formula, space group, functional, remark, result
NaBSe2, P3m1, PET-OMAD-S (machine-learned potential), -, elastic tensor component C11 38.68 GPa; elastic tensor component C12 48.07 GPa; elastic tensor component C13 23.84 GPa; elastic tensor component C33 112.9 GPa; elastic tensor component C44 -17.11 GPa
PdNiSi, F-43m, SevenNet-l3i5 (machine-learned potential), -, elastic tensor component C11 164.6 GPa; elastic tensor component C12 171.0 GPa; elastic tensor component C44 -22.60 GPa
Co2ZnC, Fm-3m, MACE-MPA-0 (machine-learned potential), -, elastic tensor component C11 199.6 GPa; elastic tensor component C12 124.1 GPa; elastic tensor component C44 -214.0 GPa
CuCl, Fm-3m, MACE-MPA-0 (machine-learned potential), -, elastic tensor component C11 49.08 GPa; elastic tensor component C12 56.48 GPa; elastic tensor component C44 11.45 GPa
SrClI, F-43m, PBE, doubtful: the cell is unstable against strain in DFT, elastic tensor component C11 52.46 GPa; elastic tensor component C12 13.11 GPa; elastic tensor component C44 -7.68 GPa
Ba3PBi, P63/mmc, PBE, -, elastic tensor component C11 37.25 GPa; elastic tensor component C12 7.99 GPa; elastic tensor component C13 6.13 GPa; elastic tensor component C33 38.01 GPa; elastic tensor component C44 -12.57 GPa
bcc Ti, -, PBE, doubtful: the cell is unstable against strain in DFT, elastic tensor component C11 94.89 GPa; elastic tensor component C12 114.9 GPa; elastic tensor component C44 39.05 GPa
La2ZrN2S2, P-6m2, SevenNet-l3i5 (machine-learned potential), -, elastic tensor component C11 174.1 GPa; elastic tensor component C12 108.3 GPa; elastic tensor component C13 54.03 GPa; elastic tensor component C33 250.8 GPa; elastic tensor component C44 -11.64 GPa
HgSnNAs, R3m, PET-OMAD-S (machine-learned potential), -, elastic tensor component C11 62.47 GPa; elastic tensor component C12 79.27 GPa; elastic tensor component C13 68.20 GPa; elastic tensor component C33 109.5 GPa; elastic tensor component C44 4.02 GPa
CoNi2Si, Fm-3m, SevenNet-l3i5 (machine-learned potential), doubtful: the cell is unstable against strain in DFT, elastic tensor component C11 168.4 GPa; elastic tensor component C12 172.6 GPa; elastic tensor component C44 96.58 GPa
BiTaC2, R3m, PET-OMat-S+D3(BJ) (machine-learned potential), doubtful: the cell is unstable against strain in DFT, elastic tensor component C11 189.0 GPa; elastic tensor component C12 89.71 GPa; elastic tensor component C13 30.70 GPa; elastic tensor component C33 61.64 GPa; elastic tensor component C44 -13.11 GPa
Hg2BiBr, R-3m, MACE-MPA-0 (machine-learned potential), -, elastic tensor component C11 29.87 GPa; elastic tensor component C12 34.90 GPa; elastic tensor component C13 32.82 GPa; elastic tensor component C33 43.79 GPa; elastic tensor component C44 -0.16 GPa
LaIrPb3, I4mm, PET-MAD-S 1.6 (machine-learned potential), -, elastic tensor component C11 94.94 GPa; elastic tensor component C12 20.68 GPa; elastic tensor component C13 47.31 GPa; elastic tensor component C33 76.77 GPa; elastic tensor component C44 -27.81 GPa
Hf5SiN8, R-3m, PET-OMAD-S (machine-learned potential), -, elastic tensor component C11 -1161 GPa; elastic tensor component C12 1729 GPa; elastic tensor component C13 154.5 GPa; elastic tensor component C33 290.7 GPa; elastic tensor component C44 -2141 GPa
CuRuSeTe, R3m, PET-OMat-S (machine-learned potential), -, elastic tensor component C11 84.45 GPa; elastic tensor component C12 74.53 GPa; elastic tensor component C13 79.25 GPa; elastic tensor component C33 102.7 GPa; elastic tensor component C44 -10.97 GPa
Mn2FeSb, F-43m, PBEsol, doubtful, elastic tensor component C11 264.3 GPa; elastic tensor component C12 156.0 GPa; elastic tensor component C44 124.1 GPa; Voigt-Reuss-Hill Poisson ratio ν_VRH 0.299; longitudinal wave speed cL in a polycrystal 5.767 km s⁻¹; polycrystalline shear wave velocity 3.086 km s⁻¹